Calculated properties

Task: estimate the transition-state theory on r2SCAN+rVV10 result for the reaction O-H* + HfI4 → O-HfI3* + HI on amorphous SiO2 with 4.1 OH per nm² (1.45 nm² cell, gas at 10 Pa) (remark: this method missed its lab check on sticking probabilities; one patch of a glass that a learned potential made; the adsorbed and transition states count from slightly different forms of the surface; the slab has a lower form).
Answer: activation energy for reaction out of the adsorbed state from the Arrhenius equation at 250 °C 0.41 eV, log10 of the first-order pre-exponential factor for reaction of the adsorbed species in s⁻¹ at 250 °C 13.8 and log10[k(250 °C)/s⁻¹] for the adsorbed precursor state reacting 9.8

Q: What does transition-state theory on HSE06-D3(BJ)//r2SCAN+rVV10 give for the reaction [C5H7O2]* + HfCp2Cl2 → Cl* + [C5H7O2]Hf(C5H5)2Cl (HfCp2Cl2 = dichlorobis(cyclopentadienyl)hafnium) at a full inhibitor layer of acetylacetone (enol) (bound by Hacac + NH2* → C5H7O2* + NH3; 3.4 per nm²) on amorphous Si3N4 with 4.3 NH2 and 4.3 NH per nm² (1.16 nm² cell, gas at 10 Pa) (remark: not checked against measurements; from a constrained structure, not a true saddle; its edge-sharing tetrahedra may be unusually reactive; one patch of a glass that a learned potential made; the slab has a lower form; with estimated vibrations)?
A: The activation energy for reaction out of the adsorbed state from the Arrhenius equation at 250 °C is 5.85 eV, the log10[k(250 °C)/s⁻¹] for the adsorbed precursor state reacting is -45.0 and the log10 of the reaction probability per impingement at T = 250 °C is -55.9.